DFT results

| crystal | space group | functional | C44 [GPa] | C55 [GPa] | C66 [GPa] |
|---|---|---|---|---|---|
| Dy2HfS5 | Pnma | r²SCAN | 56.0 | 53.8 | 52.8 |